KScTi2O6 (Amm2), on the lattice of KScZr2O6 by PBE+U (remark: doubtful) → mean electron effective mass 4.21 electron masses